Calculated properties

formula; symmetry; system; method; remark; result
Sc3Pd12Sb; P4/mmm, #123; V_Pd× center (site 2 of 5), 32-atom supercell, elemental reference states; DFT (PBEsol); -; formation energy 1.03 eV
Y6MnSn2; P-62m; -; DFT (PBEsol); -; "density of states within about 0.2 eV of the Fermi level 1.047 states/eV per atom; spin polarisation near the Fermi level 24.86 %; shear modulus (Hill average) 29.82 GPa; Young's modulus (Hill average) 76.14 GPa; elastic constant C11 99.16 GPa; elastic constant C12 27.62 GPa"
YCuPb(10-10) slab; P63mc, #186; 3.9-Å-thick slab; DFT (r2SCAN); -; density of states within about 0.2 eV of the Fermi level 0.675 states/eV per atom
MgSc3Zn(010) slab; Cmcm, #63; 9.5-Å-thick slab; hybrid DFT (HSE06); -; density of states within about 0.2 eV of the Fermi level 0.814 states/eV per atom
TiSnPtSe6; P312, #149; isolated sheet, 4-layer; r2SCAN+rVV10; -; ionization potential 6.00 eV
Ba3YFe2O9; P-3m1, #164; V_Ba× center (site 1 of 2), calculated in a cell of 30 atoms; PBEsol+DMFT; -; "largest lasting moment of a d shell in the paramagnet 3.067 μB; largest instantaneous moment of a d shell 3.308 μB"
La6Cu3Zn11InGa9; P2, #3; -; DFT (r2SCAN); doubtful: the average over energy may be far from the value at the Fermi level itself, and can even change the other way; density of states within about 0.4 eV of the Fermi level 0.394 states/eV per atom
KBaSb; P63/mmc; Ca substituting for Ba, 1 in 12; hybrid DFT (HSE06); -; "theoretical widest gap near the Fermi level 0.846 eV; theoretical gap between filled and empty levels 0.846 eV"
InFe3Ir4O14; R-3m, #166; -; DFT (PBEsol); not the ground state; formation energy -0.94 eV per atom
Cs2SnCl3Br(100) slab; I4mm, #107; 13.7-Å-thick slab; DFT (r2SCAN); -; electron affinity 2.37 eV
CoIn8; P31m, #157; Pb_In center (next to 9 In), sublattice concentration 1/24; DFT (r2SCAN); -; "lattice constant a 7.790 Å; lattice constant c 4.049 Å; mean distance from the doped site to its 9 nearest neighbours 3.235 Å; change in volume per atom 1.109 %"
Sc9ZrAl2; P4/mmm, #123; -; DFT (r2SCAN); -; "lattice constant a 4.464 Å; lattice constant c 13.62 Å"